Experimentally, La2Ti2O7 (P21) has an optical gap of 4.0 eV. Within HSE03, pyrochlore lanthanum dititanate is found to have a calculated widest gap near the Fermi level of 4.187 eV and a calculated gap between filled and empty levels of 4.187 eV.